Simulation summary

Crystal  Symmetry  Functional  Result
BaPbF6  R-3  PET-MAD-S 1.6+D3(BJ) (machine-learned potential)  elastic stiffness c44 15.30 GPa; Poisson's ratio (Voigt–Reuss–Hill average) 0.269; polycrystalline P-wave velocity 3.480 km s⁻¹; polycrystalline shear wave velocity 1.957 km s⁻¹; Debye temperature derived from elastic moduli 263.7 K
Cr2SnC  R3m  MACE-MPA-0 (machine-learned potential)  elastic stiffness c44 11.42 GPa; Poisson's ratio (Voigt–Reuss–Hill average) 0.402; polycrystalline P-wave velocity 4.270 km s⁻¹; polycrystalline shear wave velocity 1.730 km s⁻¹; Debye temperature derived from elastic moduli 248.1 K
LiHg2TlS4  I-42m  SevenNet-0+D3(BJ) (machine-learned potential)  elastic stiffness c44 12.27 GPa; Poisson's ratio (Voigt–Reuss–Hill average) 0.433; polycrystalline P-wave velocity 2.972 km s⁻¹; polycrystalline shear wave velocity 1.022 km s⁻¹; Debye temperature derived from elastic moduli 119.2 K
Ga5Al2P5Sb2  R3m  MACE-MPA-0 (machine-learned potential)  elastic stiffness c44 31.41 GPa; Poisson's ratio (Voigt–Reuss–Hill average) 0.292; Vickers hardness (empirical model) 5.043 GPa; polycrystalline P-wave velocity 5.260 km s⁻¹; polycrystalline shear wave velocity 2.853 km s⁻¹; Debye temperature derived from elastic moduli 332.5 K
Ag2AuAl  P4/mmm  PET-OMAD-S (machine-learned potential)  elastic stiffness c44 36.11 GPa; Poisson's ratio (Voigt–Reuss–Hill average) 0.383; polycrystalline P-wave velocity 3.783 km s⁻¹; polycrystalline shear wave velocity 1.649 km s⁻¹; Debye temperature derived from elastic moduli 218.7 K
BeTiIrAl  F-43m  HSE  elastic stiffness c44 146.7 GPa; Poisson's ratio (Voigt–Reuss–Hill average) 0.316; polycrystalline P-wave velocity 5.939 km s⁻¹; polycrystalline shear wave velocity 3.081 km s⁻¹; Debye temperature derived from elastic moduli 435.0 K
Cd4SnS2Se3  R-3m  PET-OMat-S (machine-learned potential)  elastic stiffness c44 27.57 GPa; Poisson's ratio (Voigt–Reuss–Hill average) 0.308; polycrystalline P-wave velocity 3.910 km s⁻¹; polycrystalline shear wave velocity 2.058 km s⁻¹; Debye temperature derived from elastic moduli 239.7 K
CsInCdCl6  P312  PET-OMAD-S (machine-learned potential)  elastic stiffness c44 6.08 GPa; Poisson's ratio (Voigt–Reuss–Hill average) 0.336; polycrystalline P-wave velocity 2.716 km s⁻¹; polycrystalline shear wave velocity 1.349 km s⁻¹; Debye temperature derived from elastic moduli 140.6 K